Simulation summary

CdGeN2 [R-3m] by optPBE-vdW → computed VBM–CBM gap 0.00 eV
LaAg2O4 [I41/a], -0.75% biaxial strain in the (001) plane by HSE06 → computed VBM–CBM gap 0.00 eV
Ti₂Ir₂Co₂ZnGa [P4̄m2] by r2SCAN+SOC → computed VBM–CBM gap 0.00 eV
Ca3TiAl2O9 [P-3m1] by LDA → computed VBM–CBM gap 0.00 eV
C₂₂H₁₂Te₄ [P1̄] by DD-RSH-CAM+SOC → computed VBM–CBM gap 1.94 eV
Sb₄Ta₂O₁₁ [P1̄], +3% biaxial strain in the (001) plane, other dimensions held by HSE06 → computed VBM–CBM gap 3.87 eV
Co2PtTiGe [Amm2], at 6 GPa by r2SCAN → computed VBM–CBM gap 0.00 eV
RbSeO₂F [P2₁/m] by WC → computed VBM–CBM gap 3.74 eV
Pb₅SnS₃Te₃ [P3m1], -2.4% uniaxial strain along [0001] by HSE06 → computed VBM–CBM gap 0.65 eV
C₄H₈N₂O₂Se [P1̄], at 1.5 GPa by HISS → computed VBM–CBM gap 3.53 eV
Ti₃MoCo₂Si₃ [Amm2], +2% biaxial strain in the (001) plane by HSEsol+SOC → computed VBM–CBM gap 0.00 eV
CaCu₆Ge₂ [P4/mmm] by rMS-RPBEl → computed VBM–CBM gap 0.00 eV